Calculated properties

In1 K1 Sb4 [Pnma] was studied in HSE06, where its computed smallest direct band-gap energy E_g,dir equals 0.73 eV.
Within HSE06+D3, Al1 Na1 Sn3 [Pnma] is found to have a computed smallest direct band-gap energy E_g,dir of 0.33 eV, a ρ of 4.98 g/cm3 and a formation energy ΔE_cp relative to the most competing phases of 35 meV atom⁻¹.
Within HSE06, Ga2 Ge1 Se1 [I-42d] is found to have a computed smallest direct band-gap energy E_g,dir of 1.28 eV.
In experiments on K0.5Bi0.5TiO3 (alloy, P4mm), the optical gap is 3.01 eV (ceramic, direct, (αhν)^2 plot, UV-visible Tauc plot). Within HSE06, Bi1 K1 O6 Ti2 [I4mm] is found to have a computed smallest direct band-gap energy E_g,dir of 4.17 eV.
As3 Li1 Si2 [Cmc21] was studied in r²SCANh, where its computed smallest direct band-gap energy E_g,dir equals 2.20 eV, its computed E_g^SOC equals 1.82 eV, its ρ equals 3.70 g/cm3 and its formation energy ΔE_cp relative to the most competing phases equals 28 meV atom⁻¹.
Cd1 O6 Sn2 Sr1 [R-3] was studied in HSE06, where its computed smallest direct band-gap energy E_g,dir equals 3.55 eV and its ρ equals 6.42 g/cm3.
Within HSE06, Au1 Cu2 Se4 V1 [P-42c] is found to have a computed smallest direct band-gap energy E_g,dir of 1.68 eV.
Within HSE06, Mg2AsI6Br [P-1] is found to have a computed smallest direct band-gap energy E_g,dir of 3.33 eV, a computed E_g^SOC of 3.14 eV, a ρ of 4.09 g/cm3 and a formation energy ΔE_cp relative to the most competing phases of 27 meV atom⁻¹.
Within HSE06, HgZnTe2 [I-42d] is found to have a computed smallest direct band-gap energy E_g,dir of 0.97 eV.
Within HSE06, Mg2TeSe [P3m1] is found to have a computed smallest direct band-gap energy E_g,dir of 2.66 eV and a computed E_g^SOC of 2.38 eV.
Be3 P2 [P-421m] was studied in HSE06, where its computed smallest direct band-gap energy E_g,dir equals 0.41 eV.
Within HSE06, Mg2HgZnSb4 [Pc] is found to have a computed smallest direct band-gap energy E_g,dir of 0.97 eV.
Within HSE06, C1 Hf3 K1 N4 Y1 [P63mc] is found to have a computed smallest direct band-gap energy E_g,dir of 1.99 eV.
Cd3 Ge1 Hg1 Te6 [C2] was studied in HSE06, where its computed smallest direct band-gap energy E_g,dir equals 1.36 eV, its computed E_g^SOC equals 1.08 eV, its ρ equals 5.89 g/cm3 and its formation energy ΔE_cp relative to the most competing phases equals 19 meV atom⁻¹.
B2 Ba2 Hg1 O6 [Pbca] was studied in r²SCAN0, where its computed smallest direct band-gap energy E_g,dir equals 5.41 eV, its ρ equals 5.14 g/cm3 and its formation energy ΔE_cp relative to the most competing phases equals 31 meV atom⁻¹.
Bi9 Cu3 Ni10 Sn4 Zr10 [R3] was studied in HSE06, where its computed smallest direct band-gap energy E_g,dir equals 0.64 eV.
Within HSE06, Cr1 Cu1 Se2 [R3m] is found to have a computed smallest direct band-gap energy E_g,dir of 1.72 eV.
Br12 C1 Zr6 [R-3] was studied in HSE06, where its computed smallest direct band-gap energy E_g,dir equals 0.91 eV.
Within HSE06, ZnVN2 [I-42d] is found to have a computed smallest direct band-gap energy E_g,dir of 1.33 eV.
Within HSE06, Ge1 Hf1 O6 Sn1 [P42nm] is found to have a computed smallest direct band-gap energy E_g,dir of 4.24 eV.
Cu2 Te3 Ti1 [Pmmn] was studied in HSE06, where its computed smallest direct band-gap energy E_g,dir equals 1.09 eV.
In experiments on O3 Sr1 Te1 (phase not stated), the density is 4.82 g/cm³. O3 Sr1 Te1 [Pnnm] was studied in r²SCANh, where its computed smallest direct band-gap energy E_g,dir equals 4.42 eV, its ρ equals 4.46 g/cm3 and its formation energy ΔE_cp relative to the most competing phases equals 26 meV atom⁻¹.
Cu3 Rb1 Se2 [R-3m] was studied in HSE06, where its computed smallest direct band-gap energy E_g,dir equals 1.39 eV.
Within HSE06, Hg2 S4 Tl2 Zn1 [Ibam] is found to have a computed smallest direct band-gap energy E_g,dir of 1.69 eV.